Crystal & Space group & Case & Theory & Remark & Result & experimental value \\
\hline
Al6C3SeS2 & - & (10-10) slab, film thickness ca. 10 Å, Miller–Bravais indices {11-20} in the hexagonal parent, Sc substitution at the outermost Al positions & SCAN & - & electron affinity 1.7 eV & - \\
PtNiSi2 & Pmn21 & Fe substituting for Ni, 25% Fe & GGA-PBE & - & density of states within about 0.4 eV of the Fermi level 0.306 states/eV per atom & - \\
alpha-cristobalite GeO2 & P41212 & (001) surface, 9.1 Å film & HSE06@PBE & - & calculated smallest direct gap 3.685 eV & bulk GeO2 (rutile, P42/mnm): band gap 4.68 eV \\
sodium bismuth fluoride (NaBiF4) & R-3m, rhombohedral & (11-20) face, d_slab = 4.1 Å & GGA-PBE & - & mean distance to the nearest neighbour 2.224 Å; distance between the film's outermost nuclei 2.034 Å; shortest distance between two atoms 2.203 Å & - \\
rocksalt yttrium bismuthide & Fm-3m, cubic & - & DFT-LDA & doubtful: it includes the strain energy of another functional's geometry & formation energy -1.0 eV/atom & formation enthalpy -44 kcal/mol (NaCl type) \\
SnZrSe4 & P2/m, monoclinic & 2D sheet, 3-layer-thick film & GGA-PBE & - & work function 5.8 eV & - \\
ordered WS0.5SeTe0.5 & Cm, monoclinic & 2D sheet, 2-layer-thick film & HSE06@PBE & - & calculated band gap 1.2 eV & - \\
NiPd & - & (100) slab, approx. thickness: 13 Å, orientation: {111} (parent cubic basis), substitution: Pt for outermost Pd & vdW-DF-C09 & - & calculated band gap 0.0 eV & - \\
AlScInYO6 & R3, rhombohedral & - & GGA-PBEsol & - & density 5.421 g/cm³; mean distance to the nearest neighbour 1.993 Å; lattice constant a 5.344 Å; lattice constant c 13.81 Å; mean distance from Y to its 6 nearest neighbours 2.293 Å; mean distance from In to its 6 nearest neighbours 2.207 Å & - \\
stishovite (silicon dioxide) & - & (110) face, d_slab = 15.0 Å & r²SCAN & - & electron affinity 3.8 eV & SiO2 (amorphous): electron affinity 0.9 eV (300 K, approximate) \\
Cd2SSe & R3m & neutral S-on-Se antisite, 28-atom cell & HSE06@PBE & - & calculated widest gap near the Fermi level 1.580 eV; calculated gap between filled and empty levels 1.580 eV & - \\
B1 calcium selenide & - & (001) face, d_slab = 11.9 Å & BLYP & doubtful: it includes the strain energy of another functional's geometry & surface energy 0.3 J/m2 & - \\
InScYN3 & Imm2, orthorhombic & (010) face, d_slab = 9.5 Å & HSEsol & - & calculated smallest direct gap 2.524 eV & - \\
TaAlN2O & Cc, monoclinic & - & r²SCAN & - & calculated widest gap near the Fermi level 3.439 eV; calculated gap between filled and empty levels 3.439 eV & - \\
molybdenum phosphide (MoP) & P-6m2, hexagonal & - & GGA-PBE & doubtful: it includes the strain energy of another functional's geometry & formation energy -0.7 eV/atom & - \\
Sb2SeSTe & Pm, monoclinic & - & PBE+D3(BJ) & - & formation energy -0.3 eV/atom & - \\
β-Sn3N4 & P63/m & (0001) surface, 6.9 Å film & HSE06@PBE & - & electron affinity 5.2 eV & - \\
CrWVN3 & P3m1, trigonal & C on the N site (next to 3 Cr and 3 W), with 16.7% carbon & DFT-LDA & - & density of states within about 0.4 eV of the Fermi level 0.478 states/eV per atom & - \\
NbVO4 & I-4m2, tetragonal & (100) face, d_slab = 5.8 Å & GGA-PBEsol & - & surface energy 0.8 J/m2 & - \\
arsenolamprite (arsenic) & - & 2D sheet, 1L & rev-vdW-DF2 & - & ionization energy 4.5 eV & - \\
Fe2NiAl3 & P-3m1 & - & GGA-PBEsol & - & calculated band gap 0.0 eV & - \\
ordered In0.5Ga0.5AlO3 & R3, rhombohedral & - & AM05 & doubtful: it includes the strain energy of another functional's geometry & energy of mixing from GaAlO3 and InAlO3 in the R3c structure 15.76 meV/atom & - \\
TlGaTeS & R3m & sheet, 1 layer & r²SCAN+SOC & doubtful & ionization energy 4.5 eV & - \\
Bi5SbTe9 & Cm & sheet, 1 layer & PET-MAD-S 1.6+D3(BJ) (machine-learned potential) & - & formation energy -0.2 eV/atom & - \\